DFT results

With DFT (PBEsol), we obtain for In incorporated on the Ga sublattice in Y₂Rh₃GaGe₄ in P4̄m2 (1 out of 4) a substitutional energy of 0.42 eV.